Simulation summary

| compound | space group | case | functional | remark | overall reaction energy, normalized per atom removed [eV] |
|---|---|---|---|---|---|
| HfF4(-111) | - | reaction Hf* + 4 F* + 4 CH4(g) → Hf vacancy + Hf(CH3)4(g) + 4 HF(g) at a top Hf atom (originally bonded to 6 F), 1.78 nm² supercell | r2SCAN+rVV10 | this method missed its lab check on which materials etch | 12.82 |
| NiCl2(10-14) with one added NiCl2 unit | - | reaction Ni* + 2 Cl* + NMe3(g) → NiCl2(NMe3)(g) at the added Ni atom (originally bonded to 4 Cl), 1.44 nm² cell | RPBE//r2SCAN+rVV10 | not checked against measurements; its electronic state is in doubt | -0.54 |
| ZnCl2 (bulk) | Pna21 | etch reaction ZnCl2(s) + 2 PEt3(g) → ZnCl2(PEt3)2(g) | ωB97M-V//r2SCAN+rVV10 | only r2SCAN+rVV10 has a lab check's verdict | -0.71 |
| fluorinated (-111) facet of m-ZrO2 carrying 18.0 F per square nanometre | - | reaction Zr* + 4 F* + 2 HI(g) → Zr vacancy + ZrF2I2(g) + 2 HF(g) at a top Zr atom (originally bonded to 6 F; already out on the surface, 6.4 Å from its lattice site), rebuilt surface, 1.33 nm² simulation cell | RPBE//r2SCAN+rVV10 | r2SCAN+rVV10 missed its lab check on which materials etch; the surface has many rebuilt forms, and lower ones may exist; the surface is metastable, as it has a lower form | 1.62 |
| CuCl (bulk) | F-43m | etch reaction CuCl(s) + 2 N2H4(g) → CuCl(N2H4)2(g) | RPBE//r2SCAN+rVV10 | only r2SCAN+rVV10 has a lab check's verdict | -0.42 |
| PbF2(111) in the β phase | - | reaction Pb* + 2 F* + 2 pyridine(g) → Pb vacancy + PbF2(py)2(g) (py = pyridine) at a top Pb atom (originally bonded to 7 F), 1.35 nm² supercell | rev-vdW-DF2//r2SCAN+rVV10 | not checked against measurements; the vacancy's form may be peculiar to r2SCAN+rVV10 | 1.89 |
| NiF2(110) | - | reaction Ni* + 2 F* + H2(g) → Ni vacancy + NiHF(g) + HF(g) at a top Ni atom (originally bonded to 5 F), 1.20 nm² supercell | r2SCAN+rVV10 | this method missed its lab check on which materials etch; a structure isn't fully relaxed | 6.64 |
| fluorine-terminated rutile SnO2(110) at 9.3 F nm⁻² | - | reaction Sn* + 4 F* + HNMe2(g) → Sn vacancy + SnF3(NMe2)(g) + HF(g) at a top Sn atom (originally bonded to 5 O and 1 F), 1.29 nm² supercell | rev-vdW-DF2//r2SCAN+rVV10 | r2SCAN+rVV10 missed its lab check on which materials etch; sensitive to the slab's thickness | 4.94 |
| amorphous-state ZrF4 | - | reaction Zr* + 4 F* + SiH4(g) → Zr vacancy + ZrHF3(g) + SiH3F(g) at a top Zr atom (originally bonded to 6 F), 1.39 nm² supercell | RPBE//r2SCAN+rVV10 | r2SCAN+rVV10 missed its lab check on which materials etch; one site of one small amorphous model | 2.47 |
| fluorinated anatase TiO2(101) with an F coverage of 10.3 nm⁻² | - | reaction Ti* + 4 F* + 2 H(Me2amd)(g) → Ti vacancy + TiF2(Me2amd)2(g) + 2 HF(g) (Me2amd = N,N'-dimethylacetamidinate) at a top Ti atom (originally bonded to 4 O and 2 F), 1.16 nm² supercell | HSE06-D3(BJ)//r2SCAN+rVV10 | r2SCAN+rVV10 missed its lab check on which materials etch | 4.51 |
| SnF4(001) | - | reaction Sn* + 4 F* + 4 Htfac(g) → Sn vacancy + Sn(tfac)4(g) + 4 HF(g) (tfac = trifluoroacetylacetonate) at a top Sn atom (originally bonded to 6 F), 1.65 nm² supercell | r2SCAN+rVV10 | this method missed its lab check on which materials etch | 4.42 |
| FeCl2(10-14) | - | reaction Fe* + 2 Cl* + en(g) → Fe vacancy + FeCl2(en)(g) (en = ethylenediamine) at a top Fe atom (originally bonded to 5 Cl), 1.50 nm² supercell | RPBE//r2SCAN+rVV10 | not checked against measurements; includes a rearrangement of the surface; its electronic state is in doubt; the vacancy's form may be peculiar to r2SCAN+rVV10 | -1.25 |
| HfF4(-111) | - | reaction Hf* + 4 F* + C2H6(g) → Hf vacancy + HfF3(C2H5)(g) + HF(g) at a top Hf atom (originally bonded to 6 F), 1.78 nm² supercell | rev-vdW-DF2//r2SCAN+rVV10 | r2SCAN+rVV10 missed its lab check on which materials etch | 4.62 |
| fluorinated (0001)-oriented alpha-phase Al2O3, fluorine areal density 10.2×10¹⁴ cm⁻² | - | reaction Al* + 3 F* + 3 CF3COOH(g) → Al vacancy + Al(CF3COO)3(g) + 3 HF(g) at a top Al atom (originally bonded to 3 F and 3 O), rebuilt surface, 1.37 nm² simulation cell | ωB97M-V//r2SCAN+rVV10 | r2SCAN+rVV10 missed its lab check on which materials etch; the surface has many rebuilt forms, and lower ones may exist | 4.61 |
| FeF3(01-12) at its fivefold site | - | reaction Fe* + 3 F* + Al(CH3)3(g) → Fe vacancy + FeF2(CH3)(g) + AlF(CH3)2(g) at a top Fe atom (originally bonded to 5 F), 1.33 nm² cell | RPBE//r2SCAN+rVV10 | r2SCAN+rVV10 missed its lab check on which materials etch | 1.37 |
| α-AlF3(11-20) | - | reaction Al* + 3 F* + 3 HNMe2(g) → Al vacancy + Al(NMe2)3(g) + 3 HF(g) at a top Al atom (originally bonded to 5 F), 1.39 nm² cell | ωB97M-V//r2SCAN+rVV10 | r2SCAN+rVV10 missed its lab check on which materials etch | 7.14 |
| clean (111) surface of bixbyite Y2O3 | - | reaction Y* + 3 Htfac(g) → Y vacancy holding 3 H + Y(tfac)3(g) (tfac = trifluoroacetylacetonate) at a top Y atom (originally bonded to 5 O), 1.94 nm² supercell | RPBE//r2SCAN+rVV10 | r2SCAN+rVV10 missed its lab check on which materials etch | -1.69 |
| LaF3 (bulk) | P-3c1 | etch reaction LaF3(s) + 2 Htfac(g) → LaF(tfac)2(g) + 2 HF(g) (tfac = trifluoroacetylacetonate) | RPBE//r2SCAN+rVV10 | only r2SCAN+rVV10 has a lab check's verdict | 2.08 |
| AgCl (bulk) | Fm-3m | etch reaction AgCl(s) + CO(g) → AgCl(CO)(g) | ωB97M-V//r2SCAN+rVV10 | only r2SCAN+rVV10 has a lab check's verdict | 1.38 |
| pristine CuO(111) surface | - | reaction Cu* + 2 Hacnac(g) → Cu vacancy holding 2 H + Cu(acnac)2(g) (acnac = 4-iminopent-2-en-2-olate) at a top Cu atom (originally bonded to 3 O), 1.39 nm² supercell | r2SCAN+rVV10 | this method missed its lab check on which materials etch; another spin state is close in energy; r2SCAN+rVV10 distorts this crystal's cell | -0.78 |
| CoCl2(10-14) with one added CoCl2 unit | - | reaction Co* + 2 Cl* + 2 CH3OH(g) → Co(OCH3)2(g) + 2 HCl(g) at the added Co atom (originally bonded to 4 Cl), 1.49 nm² cell | rev-vdW-DF2//r2SCAN+rVV10 | r2SCAN+rVV10 missed its lab check on which materials etch; its electronic state is in doubt | 2.48 |
| clean (010) facet of β-Ga2O3 | - | reaction Ga* + 3 HCl(g) + N2H4(g) → Ga vacancy holding 3 H + GaCl3(N2H4)(g) at a top Ga atom (originally bonded to 3 O), 1.37 nm² supercell | r2SCAN+rVV10 | not checked against measurements; the surface is metastable, as it has a lower form | -5.50 |
| pristine MgO(100) surface | - | reaction Mg* + 2 HCl(g) + N2H4(g) → Mg vacancy holding 2 H + MgCl2(N2H4)(g) at a top Mg atom (originally bonded to 5 O), 1.41 nm² supercell | r2SCAN+rVV10 | not checked against measurements | -0.34 |
| GaF3 (bulk) | R-3c | etch reaction GaF3(s) + 2 HBr(g) → GaFBr2(g) + 2 HF(g) | ωB97M-V//r2SCAN+rVV10 | only r2SCAN+rVV10 has a lab check's verdict | 1.66 |